crystal & space group & system & theory & result \\
\hline
Ba2 I6 Sr1 & P-62m & -1.6% uniaxial strain along [11-20] & vdW-DF-cx & energy relative to the unstrained cell 1.054 meV/atom; uniaxial stress, positive in tension -0.545 GPa \\
C4 Nb2 Ti3 & C2/m & -3.6% biaxial strain in the (010) plane & PET-OMat-S (machine-learned potential) & energy relative to the unstrained cell 47.90 meV/atom; mean in-plane stress, positive in tension -19.32 GPa \\
Bi2 Cl8 Hg3 S2 & C2/m & -0.8% biaxial strain in the (100) plane & PET-MAD-S 1.6+D3(BJ) (machine-learned potential) & energy relative to the unstrained cell 0.502 meV/atom; mean in-plane stress, positive in tension -0.384 GPa \\
Be1 Cu4 Ge2 Se6 Te2 Zn1 & Pm & -0.8% biaxial strain in the (001) plane & DFT (PBEsol) & energy relative to the unstrained cell 1.183 meV/atom; mean in-plane stress, positive in tension -1.024 GPa \\
Ga2InPAs2 & P3m1 & +3% biaxial strain in the (0001) plane & r2SCAN meta-GGA & energy relative to the unstrained cell 19.03 meV/atom; mean in-plane stress, positive in tension 4.137 GPa \\
Co5 Ti1 & Cm & +0.75% biaxial strain in the (010) plane & MACE-MPA-0 (machine-learned potential) & energy relative to the unstrained cell 1.027 meV/atom; mean in-plane stress, positive in tension 1.938 GPa \\
Sb2Te3 & R-3c & -1% uniaxial strain along [1-100] & SevenNet-l3i5 (machine-learned potential) & energy relative to the unstrained cell -1.463 meV/atom; uniaxial stress, positive in tension 0.150 GPa \\
TiV3C3 & R3m & +3% biaxial strain in the (0001) plane & GFN1-xTB (tight binding) & energy relative to the unstrained cell -102.3 meV/atom; mean in-plane stress, positive in tension -9.973 GPa \\
RhC6N6H3 & P-31m & -2.4% biaxial strain in the (0001) plane & rVV10 & energy relative to the unstrained cell 0.771 meV/atom; mean in-plane stress, positive in tension -0.399 GPa \\
Ga1 Mo1 Rh6 & P4/mmm & +2.4% uniaxial strain along [100] & SevenNet-0 (machine-learned potential) & energy relative to the unstrained cell 3.605 meV/atom; uniaxial stress, positive in tension 3.184 GPa \\
Co1 In3 & P42/mnm & +0.8% biaxial strain in the (100) plane & PET-MAD-S 1.6 (machine-learned potential) & energy relative to the unstrained cell 0.982 meV/atom; mean in-plane stress, positive in tension 0.950 GPa \\
oxide argyrodite Li6PO5Br & - & +1.5% biaxial strain in the (001) plane, other dimensions held & SevenNet-0 (machine-learned potential) & energy relative to the unstrained cell 2.005 meV/atom; mean in-plane stress, positive in tension 1.815 GPa \\
C2 Cr3 N3 Ta2 & P3m1 & -0.75% biaxial strain in the (0001) plane & PET-OMAD-S (machine-learned potential) & energy relative to the unstrained cell 2.300 meV/atom; mean in-plane stress, positive in tension -5.361 GPa \\
As2 Ba1 O6 & C2/c & +1.5% uniaxial strain along [001], other dimensions held & DFT (PBEsol) & energy relative to the unstrained cell 1.264 meV/atom; uniaxial stress, positive in tension 2.307 GPa \\
Cu1 Fe2 Sc1 Zr2 & I4mm & +3.6% biaxial strain in the (110) plane & PET-OMAD-S (machine-learned potential) & energy relative to the unstrained cell 27.52 meV/atom; mean in-plane stress, positive in tension 7.650 GPa \\
Ga2 O7 Si2 & C2/m & -3.6% uniaxial strain along [001] & PET-OMat-S (machine-learned potential) & energy relative to the unstrained cell 9.748 meV/atom; uniaxial stress, positive in tension -7.799 GPa \\